Simulation summary

With DFT-r2SCAN, we obtain for Sc2GeSiO7 (No. 8) (remark: doubtful) a hole effective mass mh* harmonically averaged over directions of 2.942 mₑ.
With DFT-PBEsol, we obtain for BaCaPI (No. 25) (remark: doubtful) a hole effective mass mh* harmonically averaged over directions of 1.086 mₑ.
With DFT (LDA), we obtain for calcite-type GaBO3 (-1% axial strain in the [1-100] direction) (remark: doubtful) a hole effective mass mh* harmonically averaged over directions of 1.391 mₑ.
Calculations on Hf2Zr3O10 (R-3m) (+3% biaxial strain in the (0001) plane, other dimensions held) with RPBE yield a hole effective mass mh* harmonically averaged over directions of 0.725 mₑ.